Simulation summary

| Compound | Space group | Method | Elastic stiffness constant C33 [GPa] | Elastic stiffness constant C44 [GPa] | Elastic stiffness constant C66 [GPa] |
|---|---|---|---|---|---|
| lead hafnate | Pbam | DFT-r2SCAN | 269 | 78.4 | 89.1 |
| dicalcium nitride | R3̄m | revTPSS | 54.6 | 3.7 | 37.9 |